Computed values

[LDA] (010)-oriented Hf2Co2Zn surface (space group Immm), 10.3 Å thick layer (remark: doubtful: it includes the strain energy of another functional's geometry): surface energy per unit area = 2.42 J/m2
[r2SCAN] InAl3N3P (space group P3m1), As substituting for P, 1 in 4: unit cell dimension a = 3.380 Å, lattice parameter c = 11.30 Å, mean distance between the dopant and its 4 nearest neighbours = 2.336 Å, volume change per atom = 0.619 %